With r2SCAN, we obtain for tetragonal Fe₃Mn₂ in P4/mmm, No. 123 a unscreened plasma energy of free electrons of 2.63 eV, a least unscreened plasma energy over polarisations of 2.35 eV, a lowest plasmon of 10.97 eV, a plasmonic quality −ε1/ε2 at 633 nm of 0.12, a sunlight absorbed by an opaque piece of 37 % and a daylight through a 10 nm film of 16 %. Calculations on orthorhombic ZrHf₂Sc in Imm2, No. 44 with r2SCAN yield a unscreened plasma energy of free electrons of 3.12 eV, a least unscreened plasma energy over polarisations of 2.57 eV, a lowest plasmon of 7.86 eV, a sunlight absorbed by an opaque piece of 42 %, a daylight through a 10 nm film of 18 % and a width of hyperbolic range of 0.00 eV. With r2SCAN, we obtain for cubic Al₁₂W in Im3̄, No. 204 a unscreened plasma energy of free electrons of 3.70 eV, a lowest plasmon of 17.15 eV, a plasmonic quality −ε1/ε2 at 633 nm of 0.23, a sunlight absorbed by an opaque piece of 30 %, a daylight through a 10 nm film of 9 % and a mean interband ε2 from 800 to 2500 nm of 72. With r²SCAN+rVV10, we obtain for monoclinic Ti₂PdSe₆ in C2/m, No. 12 a unscreened plasma energy of free electrons of 2.28 eV, a least unscreened plasma energy over polarisations of 0.70 eV, a lowest plasmon of 7.49 eV, a sunlight absorbed by an opaque piece of 58 %, a daylight through a 10 nm film of 38 % and a width of hyperbolic range of 0.19 eV.